With r2SCAN+rVV10, we obtain for Th3IrH4O4 [P4/mbm] a formation energy of -2.28 eV/atom.
Calculations on Ti$_{6}$CO$_{2}$ [P$\bar{3}$1m, trigonal] with r²SCAN yield a formation energy of -1.54 eV/atom.
Calculations on K$_{6}$MgSi$_{8}$ [P2$_{1}$2$_{1}$2$_{1}$, orthorhombic] with r²SCAN yield a formation energy of -0.10 eV/atom.
With r²SCAN, we obtain for MgMnRhSn [I$\bar{4}$m2, tetragonal] a formation energy of -0.36 eV/atom.
Calculations on La$_{2}$MgPtSe$_{5}$ [I4/mcm, tetragonal] with r2SCAN+rVV10 yield a formation energy of -1.46 eV/atom.
Calculations on PrEuTiO$_{4}$ [Pca2$_{1}$, orthorhombic] with r2SCAN+U yield a formation energy of -3.32 eV/atom.
Calculations on BiRu$_{2}$O$_{5}$ [P4/mmm, tetragonal] with r2SCAN+rVV10 yield a formation energy of -0.93 eV/atom.
Calculations on ScIrSbTe$_{5}$ [P1, triclinic] with r2SCAN+rVV10 yield a formation energy of -0.56 eV/atom.